Calculated properties

PBEsol predicts that Cu2Ni3Se8 [No. 12] has a G of 25 GPa and a Young's modulus of elasticity of 67 GPa. r2SCAN predicts that PbPd3O6 [No. 65] has a G of 45 GPa and a Young's modulus of elasticity of 125 GPa. r2SCAN+U predicts that W3O8 [Pbam] has a G of 91 GPa and a Young's modulus of elasticity of 237 GPa. r2SCAN+rVV10 gives Mg4ZnO5 [No. 12] a G of 122 GPa and a Young's modulus of elasticity of 298 GPa. r2SCAN+D4 gives Ge2Po [No. 63] a G of 18 GPa and a Young's modulus of elasticity of 48 GPa. r2SCAN gives Fe5Ir3 [No. 123] a G of 114 GPa and a Young's modulus of elasticity of 295 GPa. r2SCAN gives BaCu3O4 [Cmmm] a G of 41 GPa and a Young's modulus of elasticity of 106 GPa. r2SCAN gives YSc2Rh [No. 62] a G of 18 GPa and a Young's modulus of elasticity of 50 GPa.